F on O's site in amorphous InGaZnO4 (cooled at 270 K/ps), at an O site originally bonded to Ga at 1.84 Å, Zn at 2.05 Å, In at 2.14 Å, Zn at 2.18 Å
functional: r²SCAN
remark: a learned potential made the glass; not checked against measurements; one site in one model
reaction energy of filling the O vacancy (negative if favourable) (from ½F2, charge 0 when empty and +1 when filled, Fermi level at the conduction band minimum): -4.76 eV
reaction energy of filling the O vacancy (negative if favourable) (from ½F2, charge +2 when empty and +1 when filled, Fermi level at the conduction band minimum): -5.49 eV

the gas-phase dissociation TaO2F → TaO2 + F
functional: ωB97M-V//ωB97X-D3(BJ)
remark: not checked against measurements
bond dissociation energy at 0 K: 6.06 eV

a-SiO2 (4.1 OH/nm²), Si atom (in a molecule with no bond to the surface; bonded to 3 H and N) of intact adsorbed SiH3(NiPr2), coverage 0.69 per nm²
functional: PBEsol ΔSCF on r2SCAN+rVV10 geometries
remark: its lab check passed, but had no case like this; one small patch, and a learned potential made the glass; the surface is metastable, as it has a lower form; at best metastable, as a reacted form is lower
core-level Si 2p3/2 binding energy (from the vacuum level of the adsorbate-free surface, calibrated to one measured line): 106.74 eV
core-level Si 2p3/2 binding-energy shift (relative to the substrate's own line): -1.84 eV

β-Si3N4 in P63/m, Mg on Si's site next to O on N's site, charge +1, spin 1, on the N site with 3 Si at a mean 1.74 Å, about C1 symmetry, nucleus: Si with 4 N at 1.71 to 1.74 Å, 1.74 Å from the atom with the most spin
functional: HSE
remark: the isotropic part lacks core polarization
isotropic ²⁹Si hyperfine coupling a: 14.2 MHz
axial ²⁹Si hyperfine coupling b (A∥ = a + 2b): -0.18 MHz

clean Cu(111) surface, reaction Ru(EtCp)2 → Ru(EtCp)* + EtCp* (Ru(EtCp)2 = bis(ethylcyclopentadienyl)ruthenium) at a full inhibitor layer of butylamine (bound by BuNH2 → C4H10N* + ½ H2; 6.1 per nm²), less one molecule per cell,, 1.48 nm² cell
functional: optB88-vdW//r2SCAN+rVV10
remark: not checked against measurements; from a constrained structure, not a true saddle; the inhibitors move aside, over an unknown barrier
transition-state energy (relative to the separated reactants): 5.48 eV
activation barrier (from the adsorbed state): 6.51 eV
shift of the transition-state energy by the inhibitor (inhibited less uninhibited surface, each at its best site): 5.71 eV

gaseous As(OH)2, name: dihydroxoarsenic
functional: ωB97M-V//ωB97X-D3(BJ)
As 4p share of the orbital emptied by vertical ionization: 77 %
O 2p share of the orbital emptied by vertical ionization: 20 %
root-mean-square radius of the orbital emptied by vertical ionization: 1.6 Å

Si in Fd-3m, C on Si's site at the intrinsic stacking fault on (111), charge 0, relative to its site in the bulk
functional: r2SCAN (VASP)
remark: not checked against measurements
site energy (0.4 Å from the fault's middle, in hexagonal stacking): 0.059 eV
site energy (2.8 Å from the fault's middle, in hexagonal stacking): 0.074 eV
site energy (3.6 Å from the fault's middle, in cubic stacking): 0.003 eV
site energy (5.9 Å from the fault's middle, in cubic stacking): 0.019 eV
site energy (9.8 Å from the fault's middle, in cubic stacking): 0.002 eV

Ta2O5 with an amorphous structure, reaction Ta-O + H2O → Ta-OH + H-O of one molecule with one Ta-O bond, at one 2.05 Å bond picked as typical, with the attacked Ta bonded to 6 O, and the leaving O to 3 Ta at angles of 108° and 124° to the bond
functional: r2SCAN+rVV10
remark: a learned potential made the glass; other bonds change too; the attacked bond doesn't fully break
zero-point correction to the reaction energy (from the free gas and the empty glass): 0.16 eV

SiHI_ads → SiI_ads + H_ads on silicon-terminated Mo3Si(110)
functional: rev-vdW-DF2
remark: not checked against measurements
reaction energy (each species adsorbed separately): 0.24 eV

free-standing (001) slab of polar orthorhombic (Pca21) ZrO2 with 6 cation layers, polar axis c, at -3% biaxial strain, with 1 × (OH⁻ added on the positive face and H⁺ added on the negative face) per 25 Å² cell
functional: one-shot HSE06 on r2SCAN+rVV10 orbitals and geometries
remark: this method missed its lab check; sensitive to the arrangement of H; the k-mesh can miss a band edge
ionisation energy (from the bulk band edge, polarization's positive face): 7.35 eV
ionisation energy (from the bulk band edge, polarization's negative face): 8.09 eV

the gas-phase dissociative electron attachment e⁻ + Co(CO)4 → Co(CO)3⁻ + CO
functional: r2SCAN-D4//ωB97X-D3(BJ)
remark: not checked against measurements; the double hybrid and the other functionals disagree
thermochemical threshold energy at 0 K: -0.56 eV

gaseous AuMe3(PMe3), name: trimethyl(trimethylphosphine)gold
functional: r2SCAN-D4//ωB97X-D3(BJ)
remark: not checked against measurements; the ion is at best metastable; a dipole-bound anion wouldn't show in this basis
adiabatic electron affinity (the anion is in loosely held pieces): -0.17 eV